Calculated properties

1. α-cristobalite SiO2(101) slab with single (Q3) silanols at a coverage of 4.9 nm⁻², N atom (in C6H18HfMgN3O; bonded to 2 C, Hf and Mg) of the adsorbed product of the step Mg-O-H* + Hf(NMe2)4 → Mg-O-Hf(NMe2)3* + HNMe2 (earlier: MgCp2 binds at O-H and loses Cp as CpH, then H2O replaces the grafted group's Cp with OH, releasing CpH), adsorbed at a surface density of 0.61 × 10¹⁴ per cm²: r2SCAN+rVV10 (remark: the product may have lower forms) shortest bond length N-C 1.46 Å, longest bond length N-C 1.47 Å, bond length N-Hf 2.15 Å, bond length N-Mg 2.19 Å, height above the adsorbate-free surface's top heavy atom 2.7 Å
2. half-monolayer (2×1) phase of O in triply coordinated sites on Mo(110), N atom (bonded to 2 C and Hf, and to 2 Mo of the surface) of intact adsorbed Hf(NMe2)4, adsorbed at a surface density of 0.89 × 10¹⁴ per cm²: r2SCAN+rVV10 (remark: partly dissociated, with a bond stretched by over 18%; at best metastable, as a reacted form is lower) shortest bond length N-C 1.48 Å, longest bond length N-C 1.49 Å, bond length N-Hf 2.45 Å, shortest bond length N-Mo (to the surface) 2.38 Å, longest bond length N-Mo (to the surface) 2.47 Å, height above the adsorbate-free surface's top heavy atom 1.0 Å
3. clean RuAl(110), N atom (in C6H18N3Si; bonded to 2 C and Si, and to Ru of the surface) of reacted SiH(NMe2)3 (split into C6H18N3Si (on Ru) and H (on Ru)), adsorbed at a surface density of 1.00 × 10¹⁴ per cm²: r2SCAN+rVV10 (remark: other products may be lower) shortest bond length N-C 1.47 Å, longest bond length N-C 1.48 Å, bond length N-Si 1.86 Å, bond length N-Ru (to the surface) 2.25 Å, height above the adsorbate-free surface's top heavy atom 2.4 Å
4. uncovered (110) face of tungsten, N atom (in C8H23N4Zr; bonded to 2 C and Zr, and to 2 W of the surface) of reacted Zr(NMe2)4 (split into C8H23N4Zr (on W) and H (on W)), adsorbed at a surface density of 0.88 × 10¹⁴ per cm²: r2SCAN+rVV10 (remark: other products may be lower) shortest bond length N-C 1.47 Å, longest bond length N-C 1.49 Å, bond length N-Zr 2.50 Å, shortest bond length N-W (to the surface) 2.24 Å, longest bond length N-W (to the surface) 2.31 Å, height above the adsorbate-free surface's top heavy atom 1.9 Å
5. bare amorphous InGaZnO4, N atom (bonded to 2 C and Ta, and to Zn of the surface) of intact adsorbed Ta(NMe2)5, coverage 0.86 per nm²: r2SCAN+rVV10 (remark: one small patch, and a learned potential made the glass; partly dissociated, with a bond stretched by over 18%; at best metastable, as a reacted form is lower; a bond of the surface opens) shortest bond length N-C 1.47 Å, longest bond length N-C 1.48 Å, bond length N-Ta 2.42 Å, bond length N-Zn (to the surface) 1.99 Å, height above the adsorbate-free surface's top heavy atom 0.5 Å
6. uncovered (111) face of rhodium, N atom (bonded to 2 C and Sn; one of 2 alike) of intact adsorbed Sn(NMe2)4, adsorbed at a surface density of 1.01 × 10¹⁴ per cm²: r2SCAN+rVV10 (remark: partly dissociated, with a bond stretched by over 18%; at best metastable, as a reacted form is lower) shortest bond length N-C 1.44 Å, longest bond length N-C 1.45 Å, bond length N-Sn 2.07 Å, height above the adsorbate-free surface's top heavy atom 3.8 Å
7. uncovered (0001) face of ruthenium, N atom (bonded to 2 C and Hf, and to Ru of the surface; one of 3 alike) of intact adsorbed Hf(NMe2)4, adsorbed at a surface density of 0.99 × 10¹⁴ per cm²: r2SCAN+rVV10 shortest bond length N-C 1.46 Å, longest bond length N-C 1.47 Å, bond length N-Hf 2.14 Å, bond length N-Ru (to the surface) 2.22 Å, height above the adsorbate-free surface's top heavy atom 2.3 Å
8. amorphous Si3N4 surface with 4.3 NH2 and 4.3 NH groups per nm², N atom (bonded to 2 C and Ti; one of 3 alike) of intact adsorbed Ti(NMe2)4, adsorbed at a surface density of 0.86 × 10¹⁴ per cm²: r2SCAN+rVV10 (remark: one small patch, and a learned potential made the glass; the surface is metastable, as it has a lower form; partly dissociated, with a bond stretched by over 18%; a bond of the surface opens) shortest bond length N-C 1.44 Å, longest bond length N-C 1.45 Å, bond length N-Ti 1.91 Å, height above the adsorbate-free surface's top heavy atom 1.8 Å